LAK on r2SCAN+rVV10 geometries predicts that 2H-stacked MoTe2 (P63/mmc) in which nitrogen substitutes for 1.56% of the tellurium atoms (impurity density 4.1×10²⁰ cm⁻³) (bulk layered crystal, periodic array of neutral dopants, at the undoped r2SCAN+rVV10 lattice, no spin-orbit coupling) (remark: not checked against measurements) has a K electron valley energy relative to the conduction band bottom in the undoped host of 0.172 eV, a Δ energy of the K conduction valley above the CBM, doped vs. undoped of -0.085 eV and a K valley depth below the valence band maximum (undoped host) of 0.025 eV.